DFT results

crystal, space group, theory, mean electron mass [m_e]
copper cadmium gallium sulfide (CuCdGaS3), Cm, r²SCAN, 0.14
barium gallium tantalum oxide (BaGaTaO5), C2/c, GGA-PBEsol, 0.63